DFT results

Within r²SCAN+rVV10 with HSE06 band edges, Fm-3m Pd(100) on I-42d CaGeN2(001) (remark: this method failed a lab check: a barrier's change between two metals on one substrate) is found to have an n-SBH of 2.61 eV and a p-SBH of 1.40 eV. α-FeSi2 on SiGe(110) was studied in r²SCAN with HSE06 band edges, where its n-SBH equals 0.676 eV and its p-SBH equals 0.358 eV. a δ-Ni₂Si(101)/orthorhombic BaI₂(001) Schottky contact was studied in r²SCAN+rVV10 with HSE06 band edges (remark: this method failed a lab check: a barrier's change between two metals on one substrate), where its n-SBH equals 1.59 eV and its p-SBH equals 2.30 eV. a hexagonal Sc₅Ge₃(101̄1)/orthorhombic SnS(100) Schottky contact was studied in r²SCAN+rVV10 with HSE06 band edges (remark: this method failed a lab check: a barrier's change between two metals on one substrate), where its n-SBH equals 0.0736 eV and its p-SBH equals 1.16 eV. Within r²SCAN+rVV10 with HSE06 band edges, a cubic LaSe(100)/tetragonal BPO₄(100) Schottky contact (remark: this method failed a lab check: a barrier's change between two metals on one substrate) is found to have an n-SBH of 2.80 eV and a p-SBH of 6.84 eV. a cubic MgAg(100)/rhombohedral Ga₂O₃(011̄2) Schottky contact was studied in r²SCAN+rVV10 with HSE06 band edges (remark: this method failed a lab check: a barrier's change between two metals on one substrate), where its n-SBH equals 0.153 eV and its p-SBH equals 4.48 eV. Within r²SCAN+rVV10 with HSE06 band edges, a tetragonal ZrH₂(101)/cubic InAs(110) Schottky contact, fit 2 (remark: this method failed a lab check: a barrier's change between two metals on one substrate) is found to have an n-SBH of -0.636 eV and a p-SBH of 0.927 eV. Fm-3m NbN(100) on Aea2 Si2CN4(100) was studied in r²SCAN+rVV10 with HSE06 band edges (remark: this method failed a lab check: a barrier's change between two metals on one substrate), where its n-SBH equals 3.07 eV and its p-SBH equals 2.70 eV. Within r²SCAN+rVV10 with HSE06 band edges, a cubic ScPd₃(111)/cubic HfO₂(111) Schottky contact (remark: this method failed a lab check: a barrier's change between two metals on one substrate) is found to have an n-SBH of 1.60 eV and a p-SBH of 3.84 eV. Within r²SCAN+rVV10 with HSE06 band edges, Cu(111)/rutile-structured TiO₂(101) is found to have an n-SBH of 0.477 eV. P-6m2 TaN(10-10) on Pa-3 RuS2(100) was studied in r²SCAN+rVV10 with HSE06 band edges (remark: this method failed a lab check: a barrier's change between two metals on one substrate), where its n-SBH equals 0.614 eV and its p-SBH equals 1.13 eV. Within r²SCAN+rVV10 with HSE06 band edges, monolayer MoSe2 on Pt(100) (remark: this method failed a lab check: a barrier's change between two contacts, against spectra) is found to have an n-SBH of 0.981 eV and a p-SBH of 0.824 eV. Within r²SCAN+rVV10 with HSE06 band edges, a fcc Pd(100)/hexagonal LaSeF(101̄0) Schottky contact (remark: this method failed a lab check: a barrier's change between two metals on one substrate) is found to have an n-SBH of 1.52 eV and a p-SBH of 0.931 eV. Within r²SCAN+rVV10 with HSE06 band edges, In(101)/LaGaO₃(120) is found to have an n-SBH of 2.03 eV. a fcc Ag(111)/orthorhombic Al₄CO₄(110) Schottky contact was studied in r²SCAN+rVV10 with HSE06 band edges (remark: this method failed a lab check: a barrier's change between two metals on one substrate), where its n-SBH equals 2.46 eV and its p-SBH equals 2.75 eV. a hexagonal C(0001)/monoclinic XeF₃(101̄) Schottky contact was studied in r²SCAN+rVV10 with HSE06 band edges (remark: this method failed a lab check: a barrier's change between two metals on one substrate), where its n-SBH equals 0.306 eV and its p-SBH equals 3.93 eV.